DFT results

| crystal | symmetry | functional | result |
|---|---|---|---|
| Lu2Ni2O7 | Fd-3m | r2SCAN+U | ρ 8.45 g/cm3; decomposition energy ΔE_d (compound minus competing phases) 33 meV per atom |
| Pt8Ir2Te3Se17 | Pm | r²SCAN | ρ 8.61 g/cm3; atomization energy per atom 4.07 eV per atom |